Calculated properties

We ran LDA on monoclinic ordered Ga0.2Al0.8P0.8As0.2 (#8) (remark: doubtful) and found that its conduction-band effective mass is 0.33 m₀.